DFT results

wurtzite-stannite Cu2CdGeS4 (Pmn21), Te substituting for S (site 2 of 3), 1 in 16
functional: PBE
substitution energy: 0.9 eV

body-centered cubic Rb, substitutional Ba atom (Ba_Rb), on 1 of 32 sublattice sites
functional: PBEsol
substitution energy: 0.6 eV

bcc Fe (Im-3m, no. 229), substitutional Nb atom (Nb_Fe), on 1 of 32 sublattice sites
functional: LAK
remark: doubtful: it includes the strain energy of another functional's geometry
substitution energy: 0.5 eV

KNa3In2Al2 (P-4m2), Tl substituting for In (site 2 of 2), 1 in 8
functional: PET-OMat-S (machine-learned potential)
substitution energy: 0.1 eV

Ag3AsO4 (P-43n), Si substituting for As, 1 in 4
functional: PET-OMat-S (machine-learned potential)
substitution energy: -3.5 eV

In (Fm-3m, no. 225), substitutional Ga atom (Ga_In), on 1 of 27 sublattice sites
functional: r²SCAN
substitution energy: 0.3 eV

MgScGaSnN4 (Pm, no. 6), C atom occupying a N lattice site (C_N) (next to 1 Ga, 2 Mg and 1 Sn), ε_biaxial = +3.6%, strain plane (100) in the ordered-cell basis, doping level 1/16
functional: PBEsol
substitution energy: 3.7 eV

α-Ga2O3 (R-3c), In substituting for Ga, 1 in 16
functional: PBEsol
remark: doubtful: it includes the strain energy of another functional's geometry
substitution energy: 1.1 eV

PtNiAl2 (I4/mmm), Ga substituting for Pt, 1 in 8
functional: r2SCAN+SOC
remark: doubtful: it includes the strain energy of another functional's geometry
substitution energy: 2.5 eV

Zr4Al2CN (P-3m1, no. 164), P atom occupying a C lattice site (P_C), on 1 of 4 sublattice sites
functional: optB88-vdW
remark: doubtful: it includes the strain energy of another functional's geometry
substitution energy: 0.5 eV

B20 RuGe (P2_13, no. 198), P atom occupying a Ge lattice site (P_Ge), on 1 of 16 sublattice sites
functional: PET-OMAD-S (machine-learned potential)
substitution energy: -0.6 eV

LuScSi2O7 (C2, no. 5), Cd atom occupying a Sc lattice site (Cd_Sc), on 1 of 4 sublattice sites
functional: MACE-MPA-0 (machine-learned potential)
substitution energy: 6.9 eV